DFT results

| Compound | Space group | System | Method | Atomic spin population (Voronoi partitioning) [electrons] |
|---|---|---|---|---|
| diamond cubic Si | Fd-3m | C on Si's site next to interstitial Cr, charge 0, spin 2, about Cs symmetry, nucleus: Si with 4 Si at 2.35 to 2.38 Å, 5.02 Å from the atom with the most spin, mean of 2 alike | DD-PBE0 on HSE06 geometries | 0.015 |